Calculations on the reaction C=C + HF → C(F)-CH of one molecule with one C=C bond in a-C:H with 36 at.% H (modeled as C₉₆H₅₄) (at one 1.32 Å bond picked as typical, with the attacked C bonded to 3 C, and the double bond's other C to 3 C at angles of 116° and 126° to the bond, with the molecule beside it, before it reacts) with r2SCAN+rVV10 (remark: the glass is a bond-switching model) yield a distance from the attacked C to the double bond's other C of 1.32 Å, an interatomic distance from the attacked C center to the F of the reacting molecule of 3.66 Å, an interatomic distance between the reacting molecule's F and the migrating H of 0.95 Å and a distance from the double bond's other C to the transferred H of 2.83 Å.
With HSE, we obtain for one N atom replacing one O atom in a-In₂O₃ (site: O, original bonds: O–In 2.02 Å, O–In 2.10 Å, O–In 2.16 Å) (remark: a learned potential made the glass; not checked against measurements, and a related check on crystals missed; one site in one model) a (+1/-1) charge transition level above the VBM of 1.95 eV.
With rev-vdW-DF2, we obtain for Ru(Me-amd)2(CO)2 adsorbed on Ru(0001) precovered with 5.0 H per nm² (1.59 nm² cell, Me-amd: N,N'-dimethylacetamidinate) (remark: the search may have missed a lower arrangement of the layer) a Bader charge on the adsorbate (net) of -0.87 e, an adsorbate-induced work function change of -1.51 eV and a highest harmonic vibrational frequency of the adsorbate of 3052 1/cm.
Calculations on an isolated neutral Ca–Xe atom pair (pair energy minus the sum of the isolated-atom energies, lowest state found) with scalar-relativistic MP2 (remark: not checked against measurements) yield a pair potential V(r) at r = 3.25 Å of 0.296 eV, a pair potential V(r) at r = 3.5 Å of 0.165 eV, a pair potential V(r) at r = 3.75 Å of 0.083 eV, a pair potential V(r) at r = 4 Å of 0.032 eV and a pair potential V(r) at r = 4.4 Å of -0.009 eV.